| crystal | space group | method | direct-transition absorption onset at α = 1 × 10⁴ cm⁻¹ [eV] | calculated onset–gap separation (E_onset − E_gap) [eV] | direct-transition absorption onset at α = 10 × 10⁴ cm⁻¹ [eV] | direct absorption coefficient at 589 nm [per μm] | η_max of an ideal 0.5 μm thick solar cell (direct transitions only) [%] |
|---|---|---|---|---|---|---|---|
| YAlS₃ | Pnma, #62 | r2SCAN shifted to the HSE06 gap | 3.53 | 0.34 | 4.07 | 0.00 | 1.1 |